First-principles data

r²SCAN gives tetragonal Hf$_3$Cu$_2$Au (space group No. 99) a 5d-projected local density of states at the Fermi level per eV per hafnium atom of 0.86, a 3d-projected local density of states at the Fermi level per eV per copper atom of 0.10 and a 5d-projected local density of states at the Fermi level per eV per gold atom of 0.074.